{"formula": "Si", "case": "germanium–vacancy pair (VSi–GeSi), charge +1, spin 1/2, about Cs symmetry, nucleus: Si with 4 Si at 2.35 to 2.36 Å, 3.84 Å from the atom with the most spin", "xc": "DD-PBE0 on HSE06 geometries", "remark": "sensitive to the k-mesh; the isotropic part lacks core polarization", "isotropic ²⁹Si hyperfine coupling a [MHz]": -25.5, "axial ²⁹Si hyperfine coupling b (A∥ = a + 2b) [MHz]": -4.73}
{"formula": "α-quartz SiO2", "case": "fluorine–boron complex (FO–BSi), charge -1, spin 1/2, about C1 symmetry, nucleus: Si with 3 O at 1.65 Å, with the most spin", "xc": "DD-PBE0 on HSE06 geometries", "remark": "this charge is never the stable one; the isotropic part lacks core polarization", "isotropic ²⁹Si hyperfine coupling a [MHz]": -1577, "axial ²⁹Si hyperfine coupling b (A∥ = a + 2b) [MHz]": -57.6}
{"formula": "β-Si3N4", "sg": "P63/m", "case": "C on Si's site, charge -3, spin 1/2, about C1 symmetry, nucleus: Si with 4 N at 1.71 to 1.74 Å, 2.53 Å from the atom with the most spin", "xc": "PBEsol on HSE06 geometries", "remark": "this charge is never the stable one; the isotropic part lacks core polarization", "isotropic ²⁹Si hyperfine coupling a [MHz]": -61.9, "axial ²⁹Si hyperfine coupling b (A∥ = a + 2b) [MHz]": -3.59}
{"formula": "4H-SiC", "case": "vacancy–chlorine complex (VSi–ClC), 4H polytype, charge +1, spin 1, on the hexagonal site of Si and the quasi-cubic site of C, about Cs symmetry, nucleus: Si with 4 C at 1.82 to 1.91 Å, 4.52 Å from the atom with the most spin", "xc": "PBEsol on HSE06 geometries", "remark": "the isotropic part lacks core polarization", "isotropic ²⁹Si hyperfine coupling a [MHz]": 7.85, "axial ²⁹Si hyperfine coupling b (A∥ = a + 2b) [MHz]": -0.76}
{"formula": "Si2N2O", "sg": "Cmc21, no. 36", "case": "phosphorus dopant on a silicon site (PSi), charge 0, spin 1/2, about C1 symmetry, nucleus: Si with 1 O at 1.62 Å and 3 N at 1.71 to 1.73 Å, 3.02 Å from the atom with the most spin", "xc": "r²SCAN on HSE06 geometries", "remark": "this charge is never the stable one; the isotropic part lacks core polarization", "isotropic ²⁹Si hyperfine coupling a [MHz]": -32.0, "axial ²⁹Si hyperfine coupling b (A∥ = a + 2b) [MHz]": -2.11}
{"formula": "AlN (aluminum nitride)", "case": "silicon dopant on a nitrogen site (SiN), charge +1, spin 1, about Cs symmetry, nucleus: Si with 4 Al at 2.26 to 2.41 Å, part of the defect and with the most spin", "xc": "DD-PBE0 on HSE06 geometries", "remark": "the isotropic part lacks core polarization", "isotropic ²⁹Si hyperfine coupling a [MHz]": -14.4, "axial ²⁹Si hyperfine coupling b (A∥ = a + 2b) [MHz]": 37.3}
{"formula": "zinc-blende SiGe", "sg": "F-43m", "case": "vacancy of Ge next to interstitial F, an ordered alloy, charge -1, spin 1, about Cs symmetry, nucleus: Si with 4 Ge at 2.39 to 2.40 Å, 2.39 Å from the atom with the most spin, mean of 2 alike", "xc": "DD-PBE0 on HSE06 geometries", "remark": "the isotropic part lacks core polarization", "isotropic ²⁹Si hyperfine coupling a [MHz]": -5.97, "axial ²⁹Si hyperfine coupling b (A∥ = a + 2b) [MHz]": -1.43}